Simulation summary

With r2SCAN+rVV10, we obtain for a-HfO<sub>2</sub>, initial OH density 6.7 nm⁻², OH → Br exchange 3.3 nm⁻² (1.20 nm² surface cell) (remark: a rebuilt layer, which a real surface needn't reach; from a provisional projection; one patch of a glass that a learned potential made) a mean Br-Hf ICOHP for added bromine bonded to 1 Hf of -3.57 eV and a mean Br-Hf bond order (ICOBI) for added Br bonded to 1 Hf of 0.64.